DFT results

r²SCAN gives MgCu2GeO4 (No. 12) an atomic volume of 11 Å³ per atom.
r²SCAN predicts that Li4Ca3Si2N6 (C2/c) has a calculated VBM–CBM gap of 3.2 eV.
r2SCAN+rVV10 predicts that Sn4Sc18N17 (No. 164) has an atomic volume of 13 Å³ per atom.
r²SCAN gives L21 AlFeCo2 (110) (remark: on (110), next to Co and Fe) a r2SCAN final-state (FS) energy of NH3 split into neighbouring adsorbates of -1.24 eV.
r²SCAN predicts that ZnMgPN3 (No. 9) has a net magnetization of 0.0 μ_B/atom.
r2SCAN+rVV10 gives ReTeSe (P-1) an atomic volume of 23 Å³ per atom.
r²SCAN gives Cd4Te3S (102) (No. 121) an E_surf of 0.3 J m⁻².
r²SCAN predicts that Au2V2TiC2 (0001) (No. 166) has an E_surf of 0.9 J m⁻².